First-principles data

compound, space group, system, method, remark, electron affinity [eV], lab value
GaAlB₂N₄ (010) surface, No. 8, 5.7 Å thick layer, PBE+D3(BJ), -, 2.88, -
tetragonal rutile tin dioxide (100) surface, -, 9.7 Å thick layer, HSE06@PBE, -, 6.51, SnO2 (P42/mnm): electron affinity 4.9 eV
GaTeCl, No. 58, "2D form, number of layers: 1", HSE06@PBE, -, 3.84, -
GeSb₂Se₄, -, "neutral selenium vacancy (site 4 of 4) in a sheet, 28-atom supercell", rev-vdW-DF2, doubtful, 4.76, -
SnSSe, No. 12, "2D form, 3 layers thick", PBE+D3, -, 5.33, -
Bi2Te3, R-3m, "sheet, 1 layer", LDA, -, 4.64, Bi2Te3 (R-3m): electron affinity 5.2 eV
Al₅P₃As₂, -, "(100)-oriented film, approx. thickness: 8 Å, orientation: {110} (parent cubic basis), substitution: Sb for outermost As", HSE06, -, 4.00, -
Li₅Cl₃Br₂ (112̄0) surface, No. 166, 3.6 Å thick layer, PBE, -, 1.95, -
ScBiSb₂Se₂Te₄, -, 2D form, HSE06, doubtful, 4.45, -
B₂NP (112̄0) surface, No. 160, 8.7 Å thick layer, HSE06, -, 4.17, -
TiSiN2O, Cc, "(010) surface, 5.8 Å film", PBEsol, -, 3.29, -
SiGe (100) surface, No. 45, 6.8 Å film with H-terminated surfaces, PBEsol, -, 3.71, -
In5P4As, Imm2, "(100) surface, 8.5 Å film", RPBE, -, 3.60, -
orthorhombic perovskite lanthanum scandate (001) surface, -, 5.6 Å thick layer, PBEsol, -, 2.15, -
CaBiS2F, P4/nmm, "sheet, 2 layers", PBE+D3, "doubtful: the k-points may have missed a band edge, or a crossing of bands", 4.45, -
scandium gallium nitride Sc₂GaN₃, No. 164, "(101̄0) facet, 10.8 Å thick layer", RPBE, -, 3.02, -
NaNO2, Imm2, "(110) surface, 14.8 Å film", HSE06@PBE, -, 2.64, -
Hf3TeSe2S3, -, sheet, PBEsol, -, 5.08, -
wurtzite magnesium telluride (112̄0) surface, No. 186, 16.0 Å thick layer, PBEsol, -, 3.33, -
rock salt potassium fluoride (001) surface, -, 5.3 Å thick layer, PBE+D4, -, 0.76, -
zinc thallium gallium oxide ZnTlGaO₄, No. 160, "(112̄0) facet, 6.8 Å thick layer", PBE+D3(BJ), -, 5.41, -
Ge₂BiSb₃Te₈, No. 6, "2D form, number of layers: 1", rSCAN, doubtful, 4.77, -
Ga₃P₂As (010) surface, No. 44, 5.9 Å thick layer, HSE06@PBE, -, 4.66, -
cubic aluminum arsenide (110) surface, -, 16.2 Å thick layer, HSE06@PBE, -, 4.05, AlAs (F-43m): electron affinity 3.5 eV (300 K)
ScCdInO4, R3m, "(11-20) surface, 5.1 Å film", PBE0+D3(BJ)-ATM, -, 2.93, -
lithium metasilicate (Li₂SiO₃), No. 36, "(110) facet, 9.3 Å thick layer", HSE06@PBE, -, 1.20, -
In6Te2Se3S, Cm, "sheet, 1 layer", PBE+D3(BJ), -, 4.23, -
AsP (112̄0) surface, No. 160, 12.7 Å thick layer, PBEsol, -, 4.73, -
strontium nickel oxide SrNiO₂, No. 63, "(001) facet, 7.4 Å thick layer", PBEsol, -, 3.21, -
hafnium titanium tin sulfide Hf₄TiSnS₁₂, No. 2, "2D form, number of layers: 1", r2SCAN+D3(BJ), -, 5.84, -
HfZrN₂Cl₂, -, 2D form, PBE, -, 4.50, -
AlB₂P₂Sb (112̄0) surface, No. 156, 7.2 Å thick layer, PBE+D3(BJ), -, 4.55, -